First-principles data

Crystal & Case & Method & Remark & Effective correlation energy U_eff at charge state +1 [eV] & Effective correlation energy U_eff at charge state 0 [eV] & Effective correlation energy U_eff at charge state -1 [eV] \\
\hline
O vacancy in the near-interface region of the SiO2/4H-SiC stack with polar interfaces, model 3 & 3.2 Å into a-SiO2 from interface 1, SiO2/4H-SiC(0001) (Si face), 2 Si neighbors & HISS & one site in one model; the same calculation in HSE06 missed its lab check & -1.46 & 6.48 & -1.97 \\